DFT results

With PET-OMAD-S (machine-learned potential), we obtain for hcp rhenium (remark: without LO-TO splitting) a highest-frequency Γ mode without LO–TO splitting of 147 cm^-1.